DFT results

| Crystal | System | Functional | Remark | Result |
|---|---|---|---|---|
| otherwise H-terminated 4H-SiC(0001) with bilayer steps | reaction SiH3* → SiH2* + H* (decomposition of an adsorbed fragment; the group's H moves to a surface C atom that is two bonds from its site) at two neighbouring atoms of a step's edge (C-SiH3 and bare C), 2.62 nm² surface cell | RPBE//r²SCAN+rVV10 | not checked against measurements | energy of reaction -0.72 eV |
| interstitial O in non-crystalline In-Ga oxide of metal ratio In:Ga = 1:5 | charge -2, as an oxide ion, with O bonded to Ga at 1.79 Å, In at 2.02 Å | r2SCAN meta-GGA | a learned potential made the glass | highest harmonic vibrational frequency of the defect atoms (host fixed) 654 1/cm; atoms-in-molecules (AIM) charge on that oxygen atom -1.24 e |